DFT results

| Compound | Symmetry | Functional | Remark | Energy of formation [eV/atom] | experimental value |
|---|---|---|---|---|---|
| niobium titanium silicide (NbTi3Si4) | Pmm2, No. 25 | PET-OMat-S (machine-learned potential) | - | -0.5 | - |
| Mg-Zn-In compound Mg2ZnIn | Cmmm, No. 65 | PBEsol | - | 0.0 | - |
| Cu-In-Bi compound CuInBi | P63mc, No. 186 | AM05 | - | 0.1 | - |
| In3AlN3Sb | R3m, No. 160 | HSE06 | - | 0.0 | - |
| Mg-Ga compound MgGa2 | P6/mmm, No. 191 | PBEsol | - | -0.1 | MgGa2 (phase not stated): formation enthalpy -34.2 kJ/mol (referred to solid Mg and solid Ga) |
| thallium sodium titanium telluride (Tl2Na2TiTe4) | C222, No. 21 | r2SCAN | - | -0.7 | - |
| RbNa2As | Fm-3m | vdW-DF3-opt1 | - | -0.4 | - |
| CaGe2Al2 | P4/nmm, No. 129 | r2SCAN+SOC | - | -0.3 | - |
| Mg-Hf-Ir-Ga compound MgHfIrGa | F-43m, No. 216 | r2SCAN | - | -0.6 | - |
| B11 TiAu | - | r2SCAN | - | -0.5 | - |
| Ba2H2Br3Cl | Pm, No. 6 | PBEsol | - | -1.8 | - |
| In-Hf-Zn compound InHfZn | I4mm, No. 107 | PBEsol | - | -0.1 | - |
| MgCd3SeTe3 | R3m, No. 160 | LDA | doubtful: it includes the strain energy of another functional's geometry | -0.5 | - |
| TmBi2O4Br | P4/mmm | PBEsol | - | -2.0 | - |
| InB3N3As | R3m, No. 160 | r2SCAN | - | 0.0 | - |
| lanthanum fluoride sulfide (LaSF) | R-3m, No. 166 | SevenNet-0 (machine-learned potential) | - | -3.1 | - |
| HfTi2SiC4 | P3m1 | LDA | doubtful: it includes the strain energy of another functional's geometry | -0.1 | - |
| lead cadmium telluride (Pb4CdTe5) | I4/m, No. 87 | HSE06 | - | -0.4 | - |
| Ni2AuIn | P4/mmm | RPA@r2SCAN | - | -0.1 | - |
| Au-Pd-In compound Au2PdIn | I-4m2, No. 119 | SevenNet-0 (machine-learned potential) | - | -0.3 | - |
| Ta6CN5 | P-6m2, No. 187 | PET-OMat-S (machine-learned potential) | - | -1.1 | - |
| BaSrAuSb | F-43m | r2SCAN+rVV10 | - | -1.1 | - |
| cadmium mercury zinc selenide (Cd2HgZnSe4) | Cm, No. 8 | HSE06 | - | -0.7 | - |
| Zn2SeTe | I-42d, No. 122 | BEEF-vdW | - | -0.6 | - |
| Ca3Y2LuRh6 | Cmmm | PET-OMAD-S (machine-learned potential) | - | -0.6 | - |
| Pb2Te5 | C2/m | r2SCAN | - | -0.2 | - |
| Pb2AlNbO6 | Fm-3m | SevenNet-0 (machine-learned potential) | - | -2.1 | - |
| indium gallium arsenide (InGa3As4) | Pm, No. 6 | MACE-MPA-0+D3(BJ) (machine-learned potential) | - | -0.3 | - |
| Na2Hg2TeSe | C2/m, No. 12 | r2SCAN+SOC | - | -0.7 | - |
| zinc gallium indium oxide (Zn2Ga3InO8) | R-3m, No. 166 | PBEsol | - | -1.8 | - |
| Mo-Pt-Ag compound MoPt2Ag | P4/mmm, No. 123 | HSE06 | - | -0.2 | - |
| MgHg3SeTe3 | R3m, No. 160 | MS-B86bl | - | -0.4 | - |